DFT results

trigonal ordered BaMg1.5Zn0.5P2 (space group P-3m1, no. 164) was studied in HSE06, on LAK's cells, where its HSE06 gap's slope with the logarithm of the volume equals 0.57 eV and its HSE06 gap's slope with pressure equals -9.8 meV per GPa.

Within HSE06, on r²SCAN's cells, trigonal Tl6Si2O7 (space group P-3, no. 147) is found to have a HSE06 gap's slope with the logarithm of the volume of 6.12 eV and a slope of the HSE06 band gap with pressure of -278 meV per GPa.